A sheet of As (Cmce) (4 layers) was studied in PBE+D3(BJ), where its mean distance to the nearest neighbour equals 2.485 Å, its height between the outermost atoms equals 18.69 Å and its mean spacing of the layers equals 5.417 Å.
A (111) film of Co (about 10 Å thick) was studied in PBE (remark: doubtful: a missing or small moment may come from starting with too little spin, or none), where its mean distance to the nearest neighbour equals 2.411 Å and its height between the outermost atoms equals 7.876 Å.
Within PBEsol, the (0 1 0) surface of ordered Hf$_{0.5}$Ti$_{0.5}$Si (P2$_{1}$/m) (film 7.4 angstroms in thickness) is found to have a mean distance to the nearest neighbour of 2.483 Å, a distance between the film's outermost nuclei of 5.719 Å and a shortest distance between two atoms of 2.362 Å.
Within PBE, the (1 1 0) surface of Al$_{2}$CuNi (P4/mmm) (film 8.3 angstroms in thickness) is found to have a mean distance to the nearest neighbour of 2.492 Å, a distance between the film's outermost nuclei of 6.375 Å and a shortest distance between two atoms of 2.410 Å.
Within PBEsol, the (0 0 1) surface of GeSiN$_{2}$O (P2$_{1}$) (film 4.8 angstroms in thickness) is found to have a mean distance to the nearest neighbour of 1.705 Å, a distance between the film's outermost nuclei of 2.947 Å and a shortest distance between two atoms of 1.682 Å.
Within r2SCAN+D3(BJ), a sheet of Au2SO4 (Fddd) (1 layer) is found to have a mean distance to the nearest neighbour of 1.645 Å, a height between the outermost atoms of 1.795 Å, a lattice constant a of 4.951 Å and a lattice constant b of 11.30 Å.
The (1 0 0) surface of SnHfO$_{4}$ (Cmmm) (film 16.9 angstroms in thickness) was studied in r2SCAN, where its mean distance to the nearest neighbour equals 2.033 Å, its distance between the film's outermost nuclei equals 16.18 Å and its shortest distance between two atoms equals 1.955 Å.
Within r2SCAN, the (0 0 1) surface of Sc$_{2}$YN$_{3}$ (Cmcm) (film 7.0 angstroms in thickness) is found to have a mean distance to the nearest neighbour of 2.210 Å, a distance between the film's outermost nuclei of 4.790 Å and a shortest distance between two atoms of 2.134 Å.
Within PBE, the (11-20) surface of TaSiC2 (R3m) (6.4 Å film) is found to have a mean distance to the nearest neighbour of 1.894 Å, a distance between the film's outermost nuclei of 4.884 Å and a shortest distance between two atoms of 1.800 Å.
The (1 0 0) surface of NiCo$_{4}$Rh$_{2}$ (Imm2) (film 5.2 angstroms in thickness) was studied in PBE, where its mean distance to the nearest neighbour equals 2.431 Å, its distance between the film's outermost nuclei equals 3.962 Å and its shortest distance between two atoms equals 2.373 Å.
Within PBE+D3(BJ), an ultrathin sheet of TaSSe (P2$_{1}$/m) (5 monolayers) is found to have a mean distance to the nearest neighbour of 2.503 Å, a height between the outermost atoms of 28.09 Å and a mean spacing of the layers of 6.177 Å.
Within PBEsol, the (001) surface of MnS2 (Fd-3m) (7.0 Å film) is found to have a mean distance to the nearest neighbour of 2.229 Å, a distance between the film's outermost nuclei of 4.612 Å and a shortest distance between two atoms of 2.182 Å.
Within r2SCAN, the (11$\bar{2}$0) surface of LiCsS (P6$_{3}$/mmc) (film 4.3 angstroms in thickness) is found to have a mean distance to the nearest neighbour of 2.603 Å, a distance between the film's outermost nuclei of 2.944 Å and a shortest distance between two atoms of 2.171 Å.
Within PBEsol, a (001) thin film of SnO$_{2}$ (approx. thickness 8 Å, Hf instead of the outermost Sn) is found to have a mean distance to the nearest neighbour of 1.991 Å, a height between the outermost atoms of 6.416 Å and a distance from a replaced site to the nearest atom of the rest of the film of 1.947 Å.
The (1 1 0) surface of Zr$_{2}$CN (P4/mmm) (film 9.2 angstroms in thickness) was studied in PBEsol, where its mean distance to the nearest neighbour equals 2.225 Å, its distance between the film's outermost nuclei equals 7.003 Å and its shortest distance between two atoms equals 2.123 Å.
The (001) surface of B20 CoSi (P213) (11.0 Å film) was studied in PBEsol, where its mean distance to the nearest neighbour equals 2.289 Å, its distance between the film's outermost nuclei equals 9.476 Å and its shortest distance between two atoms equals 2.266 Å.
The (11$\bar{2}$0) surface of Zr$_{2}$Hf$_{2}$N$_{3}$ (R3m) (film 8.1 angstroms in thickness) was studied in PBE, where its mean distance to the nearest neighbour equals 2.144 Å, its distance between the film's outermost nuclei equals 6.441 Å and its shortest distance between two atoms equals 2.039 Å.
An ultrathin sheet of PtHfS$_{2}$Se$_{2}$ (Pm) (2 monolayers) was studied in r2SCAN+D3(BJ), where its mean distance to the nearest neighbour equals 2.471 Å, its height between the outermost atoms equals 9.192 Å and its mean spacing of the layers equals 5.998 Å.
Within PBEsol, the (0 0 1) surface of PdCo (C2/m) (film 17.5 angstroms in thickness) is found to have a mean distance to the nearest neighbour of 2.498 Å, a distance between the film's outermost nuclei of 16.07 Å and a shortest distance between two atoms of 2.431 Å.
Within PBEsol, the (1 0 0) surface of TiWSi$_{2}$ (Imm2) (film 4.6 angstroms in thickness) is found to have a mean distance to the nearest neighbour of 2.519 Å, a distance between the film's outermost nuclei of 3.174 Å and a shortest distance between two atoms of 2.469 Å.
The (0 1 0) surface of V$_{2}$SbTeS (P2$_{1}$/m) (film 9.9 angstroms in thickness) was studied in PBEsol, where its mean distance to the nearest neighbour equals 2.417 Å, its distance between the film's outermost nuclei equals 9.361 Å and its shortest distance between two atoms equals 2.256 Å.
The (0001) surface of hexagonal close-packed Pd (film 11.4 angstroms in thickness) was studied in PBEsol, where its mean distance to the nearest neighbour equals 2.725 Å, its distance between the film's outermost nuclei equals 9.104 Å and its shortest distance between two atoms equals 2.725 Å.
A (11$\bar{2}$0) thin film of AlHf (approx. thickness 8 Å, Mg instead of the outermost Al) was studied in PBE, where its mean distance to the nearest neighbour equals 2.929 Å, its height between the outermost atoms equals 6.391 Å and its distance from a replaced site to the nearest atom of the rest of the film equals 3.009 Å.
Within PBE, the (11$\bar{2}$0) surface of AlTa (P$\bar{6}$m2) (film 5.9 angstroms in thickness) is found to have a mean distance to the nearest neighbour of 2.753 Å, a distance between the film's outermost nuclei of 4.137 Å and a shortest distance between two atoms of 2.722 Å.
The (11$\bar{2}$0) surface of SnGe$_{4}$C (P3m1) (film 7.8 angstroms in thickness) was studied in PBE, where its mean distance to the nearest neighbour equals 2.275 Å, its distance between the film's outermost nuclei equals 6.960 Å and its shortest distance between two atoms equals 1.920 Å.
Within PBE, the (11$\bar{2}$0) surface of ordered MgTe$_{0.25}$Se$_{0.75}$ (R3m) (film 4.3 angstroms in thickness) is found to have a mean distance to the nearest neighbour of 2.541 Å, a distance between the film's outermost nuclei of 3.018 Å and a shortest distance between two atoms of 2.509 Å.
Within r2SCAN+D3(BJ), an ultrathin sheet of WSeTe (P$\bar{3}$m1) (2 monolayers) is found to have a mean distance to the nearest neighbour of 2.602 Å, a height between the outermost atoms of 10.13 Å and a mean spacing of the layers of 6.576 Å.
Within PBEsol, the (010) surface of IrPtGeSi (Pmc21) (18.2 Å film) is found to have a mean distance to the nearest neighbour of 2.418 Å, a distance between the film's outermost nuclei of 16.96 Å and a shortest distance between two atoms of 2.308 Å.
Within PBEsol, the (1 1 0) surface of face-centered cubic Ti (film 11.5 angstroms in thickness) is found to have a mean distance to the nearest neighbour of 2.783 Å, a distance between the film's outermost nuclei of 9.781 Å and a shortest distance between two atoms of 2.735 Å.
Within rVV10, an ultrathin sheet of ordered W$_{0.5}$Mo$_{0.5}$O$_{3}$ (Pm) (1 ML) is found to have a mean distance to the nearest neighbour of 1.791 Å, a height between the outermost atoms of 6.443 Å, a lattice constant a of 3.732 Å and a lattice constant b of 3.855 Å.
Within PBEsol, the (1 0 0) surface of Co$_{2}$MnWP$_{2}$ (Pmn2$_{1}$) (film 7.1 angstroms in thickness) is found to have a mean distance to the nearest neighbour of 2.247 Å, a distance between the film's outermost nuclei of 5.545 Å and a shortest distance between two atoms of 2.153 Å.
An ultrathin sheet of W$_{2}$NbS$_{4}$Se$_{2}$ (Cm) (1 ML) was studied in PBE+D3(BJ), where its mean distance to the nearest neighbour equals 2.445 Å, its height between the outermost atoms equals 3.306 Å, its lattice constant a equals 3.265 Å and its lattice constant b equals 16.95 Å.